Li2Au2SeS (space group C2/m, monoclinic), (2,2) superlattice; PBEsol; formation energy: -0.59 eV atom⁻¹